Calculated properties

compound & symmetry & system & functional & result \\
\hline
Cs2Al2As2S & C2/m & at 8 GPa & LDA & cell volume per atom 23.5 Å3/atom \\
W₃Mo & No. 10 & - & PBEsol+SOC & density of states N(E) averaged over approximately EF ± 0.2 eV 0.463 states/eV per atom; avg. Fermi velocity vF 7.256 10⁵ m/s \\
CaBaLi₂Sb₂ & No. 164 & lattice parameters set to Li₂BaCaAs₂ values & PBEsol & avg. NN distance rNN 2.808 angstrom; average nearest-neighbor distance at the 3-coordinate Sb site 2.638 angstrom \\
Cd₂CaP₂ & No. 164 & - & PBEsol & minimum optical phonon frequency ω_min at the Γ point (imaginary modes negative) 76.38 cm^-1 \\
ZnCuHfSc & No. 99 & - & optB88-vdW & ΔEf -0.26 eV per atom \\
InBiTe₂ & No. 166 & - & PET-OMAD-S (machine-learned potential) & cell volume per atom 31.8 Å3/atom \\
CdBaS₂O₈ & No. 148 & - & r²SCAN & me* 0.61 m₀ \\
ZnSb₂ & No. 71 & lattice parameters set to MgSb₂ values & HSE06 & density of states N(E) averaged over approximately EF ± 0.2 eV 0.334 states/eV per atom \\
Hf2W2N3 & Imm2 & - & AM05 & density of states N(E) averaged over approximately EF ± 0.2 eV 0.474 states/eV per atom \\
ZrAuInSn & Pmmm & - & r²SCAN & ΔEf -0.40 eV per atom \\
AlLa₇ & No. 225 & lattice parameters set to La₇In values & PBEsol & density of states N(E) averaged over approximately EF ± 0.2 eV 1.267 states/eV per atom \\
NbTaSc₂O₈ & No. 5 & - & HSE06 & calculated VBM–CBM gap 4.92 eV \\